Calculated properties

Ni(CO)₄ adsorbed on the mixed nickel/silicon-terminated (111) face of NiSi already covered with 2.6 N(CH₃)₂ species per square nanometer (A = 1.16 nm²) was studied in rev-vdW-DF2, where its length of the Ni–C bond in the adsorbed state equals 1.81 Å and its length of the C–O bond in the adsorbed state equals 1.15 Å.